DFT results

| Compound | Symmetry | System | Theory | Magnetic moment [μB per atom] |
|---|---|---|---|---|
| monoclinic H₄MnO₂F₂ | C2/m | lattice parameters set to H₄CuO₂F₂ values | HSE06 | 0.6 |